Calculated properties

When orthorhombic Ca<sub>5</sub>YMg<sub>6</sub> (No. 71) is calculated with r2SCAN meta-GGA, the shear modulus μ is 17.9 GPa, the elastic modulus is 44.5 GPa, the Poisson's ratio is 0.24, the theoretical density is 1.97 g cm⁻³, the hydrostatic bulk modulus is 29.1 GPa and the universal anisotropy index A^U is 2.8.
We ran r2SCAN meta-GGA on orthorhombic Ge<sub>3</sub>O<sub>4</sub> (No. 55) and found that its shear modulus μ is 34.0 GPa, its elastic modulus is 88.9 GPa, its Poisson's ratio is 0.31, its theoretical density is 5.17 g cm⁻³, its hydrostatic bulk modulus is 62.4 GPa and its universal anisotropy index A^U is 5.6.
When Sc4PtCu2Ga (R-3m) is calculated with r2SCAN meta-GGA, the shear modulus μ is 46.9 GPa, the elastic modulus is 123 GPa, the Poisson's ratio is 0.31, the theoretical density is 6.75 g cm⁻³, the hydrostatic bulk modulus is 106 GPa and the universal anisotropy index A^U is 0.70.
When TiCrFeAl (F-43m) is calculated with r2SCAN meta-GGA, the shear modulus μ is 110 GPa, the elastic modulus is 262 GPa, the Poisson's ratio is 0.19, the theoretical density is 5.71 g cm⁻³, the hydrostatic bulk modulus is 143 GPa and the universal anisotropy index A^U is 0.14.
When monoclinic Y<sub>4</sub>Te<sub>3</sub>Se<sub>4</sub> (No. 12) is calculated with r2SCAN+rVV10, the shear modulus μ is 25.8 GPa, the elastic modulus is 66.3 GPa, the Poisson's ratio is 0.28, the theoretical density is 5.38 g cm⁻³, the hydrostatic bulk modulus is 50.7 GPa and the universal anisotropy index A^U is 0.47.
We ran r2SCAN meta-GGA on orthorhombic IrSe<sub>2</sub> (iridium diselenide) (No. 62) and found that its shear modulus μ is 51.8 GPa, its elastic modulus is 132 GPa, its Poisson's ratio is 0.28, its theoretical density is 9.75 g cm⁻³, its hydrostatic bulk modulus is 88.5 GPa and its universal anisotropy index A^U is 0.71.
When Rb2K2ZnSb2 (R-3m) is calculated with r2SCAN+rVV10, the shear modulus μ is 6.3 GPa, the elastic modulus is 16.3 GPa, the Poisson's ratio is 0.30, the theoretical density is 3.02 g cm⁻³, the hydrostatic bulk modulus is 13.5 GPa and the universal anisotropy index A^U is 1.9.
When RuGe (Pnma) is calculated with r2SCAN meta-GGA, the shear modulus μ is 86.9 GPa, the elastic modulus is 228 GPa, the Poisson's ratio is 0.31, the theoretical density is 9.81 g cm⁻³, the hydrostatic bulk modulus is 195 GPa and the universal anisotropy index A^U is 0.42.